Simulation summary

gas-phase reaction CH3C(O)OH + cyclo[OSiH2OSiH2OSiH2OSiH2] → CH3C(O)OSiH2OSiH2OSiH2OSiH2OH, second reactant: a molecular model of a siloxane ring of four Si; surface modeled: silica / ωB97X-D3(BJ) / r_H–O (broken bond, product geometry) 2.05 Å / MBO(H···O) for the cleaved bond in the product 0.00 / length of the newly formed H–O bond in the product 0.97 Å / Mayer bond order of the new H-O bond in the product 0.93 / length of the newly formed Si–O bond in the product 1.70 Å / Mayer bond order of the new Si-O bond in the product 1.02
reactant complex of the gas-phase reaction Ru(chd)(CO)2 + C6H5OH → RuH(OC6H5)(chd)(CO)2, singlet; second reactant: a molecular model of a phenolic hydroxyl; surface modeled: an oxidised carbon mask, or a resist; chd: 1,3-cyclohexadiene / ωB97X-D3(BJ) / H–O distance (bond broken in the reaction) 0.97 Å / Mayer bond order of the H–O bond broken in the reaction 0.95 / distance between the Ru and H atoms that become bonded in the reaction 3.66 Å / Ru-H MBO (bond formed on reaction) 0.00 / distance between the Ru and O atoms that become bonded in the reaction 3.87 Å / Ru-O MBO (bond formed on reaction) 0.00
product complex of the gas-phase protolysis Ir(acac)(CO)2 + H2O2 → Ir(OOH)(CO)2 + Hacac, singlet; Hacac: acetylacetone (enol), acac: acetylacetonate / ωB97X-D3(BJ) / distance between the H and O atoms that become bonded in the reaction 0.99 Å / H-O MBO (bond formed on reaction) 0.90
transition state of the gas-phase silylation Cu(hfac)(vtms) + SiH4 → Cu(SiH3)(vtms) + Hhfac, singlet path; Hhfac: hexafluoroacetylacetone (enol), hfac: hexafluoroacetylacetonate, vtms: vinyltrimethylsilane, SiC5H12 / ωB97X-D3(BJ) / r_H–O (forming bond) 1.21 Å / Mayer bond order (MBO) of the H–O bond being formed 0.43
prereaction complex in the gas-phase formation of Mo(OSi(OSiH3)3)(OH)Cl4 from MoOCl4 and Si(OH)(OSiH3)3, singlet; second reactant: a molecular model of a lone silanol; surface modeled: silica / ωB97X-D3(BJ) / H–O distance (bond broken in the reaction) 0.97 Å / Mayer bond order of the H–O bond broken in the reaction 0.89 / distance between the Mo and O atoms that become bonded in the reaction 2.40 Å / Mo-O MBO (bond formed on reaction) 0.21 / distance between the H and O atoms that become bonded in the reaction 4.43 Å / H-O MBO (bond formed on reaction) 0.00
gas-phase reaction MoOCl4 + Si(OH)(CH3)(OSiH3)2 → Mo(OSi(CH3)(OSiH3)2)(OH)Cl4, second reactant: a molecular model of a silanol beside a methyl; surface modeled: a low-k organosilicate / ωB97X-D3(BJ) / r_H–O (broken bond, product geometry) 3.62 Å / MBO(H···O) for the cleaved bond in the product 0.00 / length of the newly formed Mo–O bond in the product 1.78 Å / Mayer bond order of the new Mo-O bond in the product 1.17 / length of the newly formed H–O bond in the product 0.97 Å / Mayer bond order of the new H-O bond in the product 0.91
transition state of the gas-phase protolysis Cu(hfac)(vtms) + HCl → Cu(vtms)Cl + Hhfac, singlet path; Hhfac: hexafluoroacetylacetone (enol), hfac: hexafluoroacetylacetonate, vtms: vinyltrimethylsilane, SiC5H12 / ωB97X-D3(BJ) / r_H–O (forming bond) 1.42 Å / Mayer bond order (MBO) of the H–O bond being formed 0.20
gas-phase reaction Mo(CO)5 + Si(OH)(NH2)3 → MoH(OSi(NH2)3)(CO)5, second reactant: a molecular model of a silanol on nitride; surface modeled: silicon nitride / ωB97X-D3(BJ) (remark: the product's new H bridges the metal and a ligand's carbon) / r_H–O (broken bond, product geometry) 2.61 Å / MBO(H···O) for the cleaved bond in the product 0.02 / length of the newly formed Mo–H bond in the product 1.80 Å / Mayer bond order of the new Mo-H bond in the product 0.51 / length of the newly formed Mo–O bond in the product 2.06 Å / Mayer bond order of the new Mo-O bond in the product 0.63
the transition state of the gas-phase silylation Ru(acac)2(CO)2 + SiH4 → Ru(SiH3)(acac)(CO)2 + Hacac, singlet path; Hacac: acetylacetone (enol), acac: acetylacetonate / ωB97X-D3(BJ) / r_H–O (forming bond) 1.44 Å / Mayer bond order (MBO) of the H–O bond being formed 0.27
transition state of the gas-phase silylation Ir(acac)(CO)2 + SiHCl3 → Ir(SiCl3)(CO)2 + Hacac, singlet path, step 2 of 2; Hacac: acetylacetone (enol), acac: acetylacetonate / ωB97X-D3(BJ) / distance between the H and O atoms that become bonded in the reaction 1.80 Å / H-O MBO (bond formed on reaction) 0.05
product complex of the gas-phase protolysis Rh(acac)(cod) + N2H4 → Rh(NH2NH)(cod) + Hacac, singlet; Hacac: acetylacetone (enol), acac: acetylacetonate, cod: 1,5-cyclooctadiene / ωB97X-D3(BJ) / distance between the H and O atoms that become bonded in the reaction 1.02 Å / H-O MBO (bond formed on reaction) 0.84
reactant complex of the gas-phase reaction Hf(CH3O)3Cp + SiH3OH → Hf(OSiH3)(CH3O)2Cp + CH3OH, singlet; second reactant: a molecular model of a lone silanol, in its smallest model; surface modeled: silica / ωB97X-D3(BJ) / distance between the H and O atoms that become bonded in the reaction 2.87 Å / H-O MBO (bond formed on reaction) 0.00
gas-phase reaction Al(CH3CH(CH3)O)(CH3)2 + Si(OH)(NH2)3 → Al(OSi(NH2)3)(CH3)2 + CH3CH(CH3)OH, second reactant: a molecular model of a silanol on nitride; surface modeled: silicon nitride / ωB97X-D3(BJ) / new H–O bond length in the second product 0.96 Å / Mayer bond order of the new H-O bond in the second product 0.98
the gas-phase reaction Hf(MeCp)2(CH3)2 + B(OH)(OSiH3)2 → Hf(OB(OSiH3)2)(MeCp)2(CH3) + CH4, second reactant: a molecular model of boron's hydroxyl; surface modeled: silica / ωB97X-D3(BJ) / reacting H-O bond distance in reactant 2 0.96 Å / MBO of the reacting H–O bond in reactant 2 0.91
product complex of the gas-phase reaction Si(OCH3)3(CH2CH2CH3) + Si(OH)2(OSiH3)2 → Si(OCH3)2(CH2CH2CH3)(OSi(OH)(OSiH3)2) + CH3OH, singlet; second reactant: a molecular model of a geminal silanol; surface modeled: silica / ωB97X-D3(BJ) / distance between the H and O atoms that become bonded in the reaction 0.98 Å / H-O MBO (bond formed on reaction) 0.92
gas-phase reaction CoCp(CO) + Si(OH)(OSiH3)3 → CoH(OSi(OSiH3)3)Cp(CO), second reactant: a molecular model of a lone silanol; surface modeled: silica / ωB97X-D3(BJ) / r_H–O (broken bond, product geometry) 2.36 Å / MBO(H···O) for the cleaved bond in the product 0.00 / length of the newly formed Co–H bond in the product 1.44 Å / Mayer bond order of the new Co-H bond in the product 0.82 / length of the newly formed Co–O bond in the product 1.88 Å / Mayer bond order of the new Co-O bond in the product 0.71
transition state of the gas-phase reaction Ru(dmbd)(CO)2 + C6H5OH → RuH(OC6H5)(dmbd)(CO)2, singlet path; second reactant: a molecular model of a phenolic hydroxyl; surface modeled: an oxidised carbon mask, or a resist; dmbd: 2,3-dimethylbutadiene / ωB97X-D3(BJ) / distance between the H and O atoms of the bond being broken 1.52 Å / Mayer bond order of the scissile hydrogen–oxygen bond 0.21 / r_Ru–H (forming bond) 1.60 Å / Mayer bond order (MBO) of the Ru–H bond being formed 0.62 / r_Ru–O (forming bond) 2.16 Å / Mayer bond order (MBO) of the Ru–O bond being formed 0.49
the transition state of the gas-phase addition MoOCl4 + CH3OH → Mo(CH3O)(OH)Cl4, singlet path / ωB97X-V / distance between the H and O atoms of the bond being broken 1.32 Å / Mayer bond order of the scissile hydrogen–oxygen bond 0.31 / r_Mo–O (forming bond) 2.05 Å / Mayer bond order (MBO) of the Mo–O bond being formed 0.72 / r_H–O (forming bond) 1.13 Å / Mayer bond order (MBO) of the H–O bond being formed 0.58
the transition state of the gas-phase reaction Al(CH3CH(CH3)O)(CH3)2 + Si(NH2)4 → Al(NHSi(NH2)3)(CH3)2 + CH3CH(CH3)OH, singlet path; second reactant: a molecular model of an amino group; surface modeled: silicon nitride / ωB97X-D3(BJ) / r_H–O (forming bond) 1.18 Å / Mayer bond order (MBO) of the H–O bond being formed 0.51
product complex of the gas-phase reaction H2O + Si(OH)3(Si(OH)3) → SiH(OH)3 + Si(OH)4, singlet; second reactant: a molecular model of an oxygen vacancy, which is an Si-Si bond; surface modeled: silica / ωB97X-D3(BJ) / H–O distance (bond broken in the reaction) 4.34 Å / Mayer bond order of the H–O bond broken in the reaction 0.00 / d(Si–Si) of the breaking bond 4.10 Å / MBO of the breaking Si–Si bond 0.00 / distance between the H and Si atoms that become bonded in the reaction 1.47 Å / H-Si MBO (bond formed on reaction) 0.97
the transition state of the gas-phase addition Mo((CH3)3CN)2(N(CH3)2)2 + H2O → Mo((CH3)3CNH)((CH3)3CN)(N(CH3)2)2(OH), singlet path / ωB97X-D3(BJ) / distance between the H and O atoms of the bond being broken 1.26 Å / Mayer bond order of the scissile hydrogen–oxygen bond 0.49 / r_Mo–O (forming bond) 2.40 Å / Mayer bond order (MBO) of the Mo–O bond being formed 0.50 / r_H–N (forming bond) 1.24 Å / Mayer bond order (MBO) of the H–N bond being formed 0.43
gas-phase reaction Ru(C6H6) + C6H5OH → RuH(OC6H5)(C6H6), second reactant: a molecular model of a phenolic hydroxyl; surface modeled: an oxidised carbon mask, or a resist / ωB97X-D3(BJ) / r_H–O (broken bond, product geometry) 2.43 Å / MBO(H···O) for the cleaved bond in the product 0.03 / length of the newly formed Ru–H bond in the product 1.61 Å / Mayer bond order of the new Ru-H bond in the product 0.92 / length of the newly formed Ru–O bond in the product 1.93 Å / Mayer bond order of the new Ru-O bond in the product 0.74
an intermediate of the gas-phase silylation Ir(acac)(cod) + SiH4 → Ir(SiH3)(cod) + Hacac, singlet, whose only reacting bonds are the old Ir-O and the new Ir-Si; Hacac: acetylacetone (enol), acac: acetylacetonate, cod: 1,5-cyclooctadiene / ωB97X-D3(BJ) / distance between the H and O atoms that become bonded in the reaction 2.60 Å / H-O MBO (bond formed on reaction) 0.00
MoO2Cl2 + CH3OH → MoO(CH3O)(OH)Cl2 addition transition state in the gas phase, singlet pathway / ωB97X-D3(BJ) / distance between the H and O atoms of the bond being broken 1.26 Å / Mayer bond order of the scissile hydrogen–oxygen bond 0.38 / r_Mo–O (forming bond) 2.09 Å / Mayer bond order (MBO) of the Mo–O bond being formed 0.59 / r_H–O (forming bond) 1.17 Å / Mayer bond order (MBO) of the H–O bond being formed 0.53